Computed values

rev-vdW-DF2 gives the reaction Co(acac)* → Co(CH3C(O)CHC(CH2)O)* + H* on Co(0001) (acac: acetylacetonate) a dTS(C-H), breaking bond of 1.44 Å, an abs(ν_imag) at the TS, rigid slab of 792 cm⁻¹, a net charge on the adsorbate at the saddle point (Bader partitioning) of -0.47 e and a zero-point energy correction to the forward activation energy of -0.09 eV.

HSE06-D3(BJ)//r2SCAN+rVV10 predicts that the reaction Ge2H6(g) → GeH3* + GeH3* (dissociative adsorption; GeH3 goes to the Si atom and GeH3 to the Ge atom) at the two atoms of one dimer (bare Si and bare Ge) on H-passivated Si₀.₅Ge₀.₅(001)-2×1, except at the reaction site, pseudomorphic to Si with −2.0% in-plane strain (A = 2.36 nm² per surface cell) (remark: not checked against measurements; one random arrangement of the alloy) has a pre-reaction adsorption energy, negative when bound of -0.83 eV and an E(product, best site found) − E(separated reactants) of -2.58 eV.

r2SCAN + T-matrix and Boltzmann transport predicts that the Cl(C) defect in carbon (Fd3̄m) (charge state +1, free-carrier scattering neglected) (remark: this method missed its lab check on dopants that give free carriers; rough, as it's largely extrapolated to long waves) has a κ_lat(300 K) at a defect concentration of 1×10²¹ cm⁻³ of 156 W/m-K.

PBEsol ΔSCF on r2SCAN+rVV10 geometries gives a Cl atom (in Cl2H3HfN2; bonded to Hf; accepting an H bond from N; one of 2 alike) of the adsorbed product of the step N-HfCl3* + N2H4 → N-HfCl2(NHNH2)* + HCl (earlier: HfCl4 binds at N-H and loses Cl as HCl) on β-Si3N4(0001) with 6.0 NH2 and 6.0 NH per nm² (coverage 0.67 per nm²) (remark: its lab check passed, but had no case like this; the product may have lower forms) a Cl 2p3/2 BE (vs. E_vac of the adsorbate-free surface, one-point calibration to experiment) of 202.11 eV.